DFT results

ordered Ga<sub>0.5</sub>Al<sub>0.5</sub>As<sub>0.75</sub>Sb<sub>0.25</sub> in No. 160, (11-20) surface, film 6.2 angstroms in thickness by LDA → ionisation energy 5.2 eV
TiSnSe4 in Imma, (110) surface, 7.8 Å film by r2SCAN → ionisation energy 5.9 eV
BiSbSe<sub>2</sub>Te, S<sub>Se</sub> defect (next to 1 Bi and 2 Sb) in a sheet, 1 of 8 replaced by HSE06@PBE (remark: doubtful) → ionisation energy 5.8 eV
CaBGeP, (100)-oriented slab, thickness: approx. 8 Å, indexing: ordered cell, substitution: Zr for outermost Ge by HSEsol → ionisation energy 3.5 eV